Computed values

Compound & Symmetry & Case & Theory & Result \\
\hline
α-Si$_{3}$N$_{4}$ & - & point defect Bi$_{Si}$, Wyckoff position 6c, coordinated by 4 N at an average distance of 1.74 Å & hybrid DFT (HSE06) & distance between Bi and its nearest neighbor N in the +1 charge state 1.99 Å; Bi displacement from the ideal lattice site, charge state +1 0.12 Å; distance between Bi and its nearest neighbor N in the -1 charge state 2.16 Å; Bi displacement from the ideal lattice site, charge state -1 1.83 Å; distance between Bi and its nearest neighbor N in the -3 charge state 2.22 Å; Bi displacement from the ideal lattice site, charge state -3 1.95 Å \\
Al$_{7}$GaN$_{8}$ & Cm & point defect Bi$_{Ga}$, alloy with ordered site occupancies & DFT (r2SCAN) & distance between Bi and its nearest neighbor N in the +2 charge state 2.09 Å; Bi displacement from the ideal lattice site, charge state +2 0.02 Å; distance between Bi and its nearest neighbor N in the +1 charge state 2.18 Å; Bi displacement from the ideal lattice site, charge state +1 0.02 Å; distance between Bi and its nearest neighbor N in the 0 charge state 2.23 Å; Bi displacement from the ideal lattice site, charge state 0 0.08 Å \\
wurtzite GaN & P6$_{3}$mc & point defect Bi$_{Ga}$ & DD-RSH-CAM & distance between Bi and its nearest neighbor N in the +2 charge state 2.07 Å; Bi displacement from the ideal lattice site, charge state +2 0.01 Å; distance between Bi and its nearest neighbor N in the +1 charge state 2.15 Å; Bi displacement from the ideal lattice site, charge state +1 0.02 Å; distance between Bi and its nearest neighbor N in the 0 charge state 2.22 Å; Bi displacement from the ideal lattice site, charge state 0 0.06 Å \\